Computed values

Task: estimate the r²SCAN result for Bi4Si3O12 [I-43d, cubic].
Answer: mass density 6.74 g/cm3, energy above the convex hull of competing phases -24 meV/atom and cohesion energy 5.19 eV atom⁻¹
Measurements on it find a density of 6.6 g/cm³ (eulytite, 298 K).

Task: estimate the PBEsol result for Sc4PSe3 [Cmmm, orthorhombic] (wavelength: 633, thickness: 10).
Answer: ⟨σ_abs⟩/V over the 400–700 nm band for a small sphere in H₂O 16.9 μm² per μm³, ⟨σ_abs⟩/V over the 700–1350 nm band for a small sphere in H₂O 15.9 μm² per μm³ and imaginary part of the interband dielectric function averaged over 800–2500 nm 15.0

Q: What does r²SCAN give for CoNi6Al intermetallic [Fm-3m, cubic]?
A: The shear modulus μ is 100 GPa and the modulus of elasticity is 259 GPa.

Task: estimate the r2SCAN+D4 result for ThH2I2 [R-3m, rhombohedral].
Answer: net magnetic moment μ 0.00 Bohr magnetons per atom

Task: estimate the r²SCAN result for TiTaNi6 [P-6m2].
Answer: K0 230 GPa

Q: What does ensemble Monte Carlo (on r2SCAN's valleys corrected by HSE06) give for chalcopyrite CuGaS2 [I-42d, tetragonal]?
A: The average electron velocity over the first 50 nm at 100 kV/cm and 600 K is 1.84 10⁷ cm/s and the v_drift (electrons, F = 100 kV/cm, T = 600 K) is 0.79 10⁷ cm/s.

Task: estimate the phonons at Γ and the response to a field (r2SCAN+rVV10) result for CaSc2Te4 [P2/m].
Answer: static dielectric constant used in AMSET 17.7 and effective polar optical phonon energy 28 meV

Q: What does r2SCAN, harmonic give for CsTe2O6 [R-3m, rhombohedral]?
A: The lowest Γ-point optical phonon frequency (r2SCAN, negative if imaginary) is 57 cm-1, the highest zone-centre mode frequency from r²SCAN, neglecting LO–TO splitting is 734 cm-1, the r2SCAN minimum phonon frequency ω_min over cell-doubling modes (< 0 if imaginary) is 38 cm-1, the most negative vibrational frequency with the r2SCAN meta-GGA (0 if all frequencies are real) is 0 cm-1, the highest lattice vibrational frequency from the r2SCAN meta-GGA is 751 cm-1 and the r²SCAN mean phonon frequency is 325 cm-1.